Simulation summary

Task: estimate the r²SCAN result for V₅S₈ (space group C2/m) (remark: without LO-TO splitting).
Answer: highest-frequency Γ mode without LO–TO splitting 433 cm-1